compound	system	method	remark	result
a free-standing (111) film of 5 cation layers cut from polar orthorhombic (Pca21) HfO2	polar axis c, 1×2 cell, with 3 × (OH⁻ added on the positive face and H⁺ added on the negative face) per 90 Å² cell	r²SCAN+rVV10	not checked against measurements	cation interlayer relaxation Δd_1,2 vs. bulk (counted from the P+ surface) -1.1 %; cation interlayer relaxation Δd_2,3 vs. bulk (counted from the P+ surface) -1.0 %; cation interlayer relaxation Δd_3,4 vs. bulk (counted from the P+ surface) -0.3 %; cation interlayer relaxation Δd_4,5 vs. bulk (counted from the P+ surface) -0.3 %
unsupported (110) nanosheet comprising 8 cationic layers of m-Hf₀.₅Zr₀.₅O₂ (P21/c)	clean slab, biaxial strain ε = -3%, Hf planes alternating with Zr planes	r²SCAN+rVV10	this method missed its lab check	relaxation of the metal-layer spacing d_1,2 compared with the bulk crystal (first layer on the side with the higher vacuum energy level) -15.2 %; relaxation of the metal-layer spacing d_2,3 compared with the bulk crystal (first layer on the side with the higher vacuum energy level) 7.4 %; relaxation of the metal-layer spacing d_3,4 compared with the bulk crystal (first layer on the side with the higher vacuum energy level) -4.9 %; relaxation of the metal-layer spacing d_4,5 compared with the bulk crystal (first layer on the side with the higher vacuum energy level) 2.8 %; relaxation of the metal-layer spacing d_5,6 compared with the bulk crystal (first layer on the side with the higher vacuum energy level) -4.9 %; relaxation of the metal-layer spacing d_6,7 compared with the bulk crystal (first layer on the side with the higher vacuum energy level) 7.2 %
unsupported ultrathin film of rutile-phase SnO₂ (P42/mnm) consisting of 16 cation planes parallel to (001)	zero adsorbate coverage	r²SCAN+rVV10	this method missed its lab check	relative change in interlayer spacing from the bulk value for cation layers 1 and 2 (layer 1 at the surface, mean of the two faces) -20.4 %; relative change in interlayer spacing from the bulk value for cation layers 2 and 3 (layer 1 at the surface, mean of the two faces) 12.8 %; relative change in interlayer spacing from the bulk value for cation layers 3 and 4 (layer 1 at the surface, mean of the two faces) -6.7 %; relative change in interlayer spacing from the bulk value for cation layers 4 and 5 (layer 1 at the surface, mean of the two faces) 4.1 %; relative change in interlayer spacing from the bulk value for cation layers 5 and 6 (layer 1 at the surface, mean of the two faces) -2.3 %; relative change in interlayer spacing from the bulk value for cation layers 6 and 7 (layer 1 at the surface, mean of the two faces) 1.6 %
antipolar Pbca ZrO₂ (100) slab in vacuum (5 cation layers)	hkl relative to a 10.1 Å × 5.3 Å × 5.1 Å cell, unpassivated	r²SCAN+rVV10	this method missed its lab check; it may have no barrier to the lower form; only metastable	relaxation of the metal-layer spacing d_1,2 compared with the bulk crystal (first layer on the side with the higher vacuum energy level) -1.8 %; relaxation of the metal-layer spacing d_2,3 compared with the bulk crystal (first layer on the side with the higher vacuum energy level) 0.2 %; relaxation of the metal-layer spacing d_3,4 compared with the bulk crystal (first layer on the side with the higher vacuum energy level) 8.9 %; relaxation of the metal-layer spacing d_4,5 compared with the bulk crystal (first layer on the side with the higher vacuum energy level) -2.1 %
self-supporting (001)-cut sheet of tetragonal anatase (I41/amd) TiO₂ made up of 5 layers of cations	zero adsorbate coverage	r²SCAN+rVV10	this method missed its lab check	relative change in interlayer spacing from the bulk value for cation layers 1 and 2 (layer 1 at the surface, mean of the two faces) -2.8 %; relative change in interlayer spacing from the bulk value for cation layers 2 and 3 (layer 1 at the surface, mean of the two faces) 0.5 %
(001)-oriented freestanding β-Ga₂O₃ (C2/m) film 3 cation layers thick	hkl relative to a 12.2 Å × 3.0 Å × 5.8 Å cell, unpassivated	r²SCAN+rVV10	this method missed its lab check; it may have no barrier to the lower form; only metastable	relaxation of the metal-layer spacing d_1,2 compared with the bulk crystal (first layer on the side with the higher vacuum energy level) 1.2 %; relaxation of the metal-layer spacing d_2,3 compared with the bulk crystal (first layer on the side with the higher vacuum energy level) -0.8 %
free-standing wurtzite (P6_3mc) ZnO(0001) slab with 6 cation layers	2×2 lateral supercell (A = 36 Å²), F⁻ anions added on the positive polar face and H⁺ cations on the negative one, 2 per face	r²SCAN+rVV10	not checked against measurements	cation interlayer relaxation Δd_1,2 vs. bulk (counted from the P+ surface) 0.1 %; cation interlayer relaxation Δd_2,3 vs. bulk (counted from the P+ surface) 0.2 %; cation interlayer relaxation Δd_3,4 vs. bulk (counted from the P+ surface) 0.3 %; cation interlayer relaxation Δd_4,5 vs. bulk (counted from the P+ surface) 0.3 %; cation interlayer relaxation Δd_5,6 vs. bulk (counted from the P+ surface) 0.5 %
free-standing wurtzite (P6_3mc) AlN(112̄0) slab with 10 cation layers	zero adsorbate coverage	r²SCAN+rVV10	this method missed its lab check	relative change in interlayer spacing from the bulk value for cation layers 1 and 2 (layer 1 at the surface, mean of the two faces) -15.0 %; relative change in interlayer spacing from the bulk value for cation layers 2 and 3 (layer 1 at the surface, mean of the two faces) 3.9 %; relative change in interlayer spacing from the bulk value for cation layers 3 and 4 (layer 1 at the surface, mean of the two faces) -1.0 %; relative change in interlayer spacing from the bulk value for cation layers 4 and 5 (layer 1 at the surface, mean of the two faces) 0.4 %; relative change in interlayer spacing from the bulk value for cation layers 5 and 6 (layer 1 at the surface, mean of the two faces) -0.2 %
a free-standing (001) film of 2 cation layers cut from θ (C2/m) Al2O3	indexed on a 11.8 × 2.9 × 5.6 Å cell, bare	r²SCAN+rVV10	this method missed its lab check; the film left that phase as it relaxed, and what it became depends on the search	relative change in interlayer spacing from the bulk value for cation layers 1 and 2 (layer 1 at the surface, mean of the two faces) 8.9 %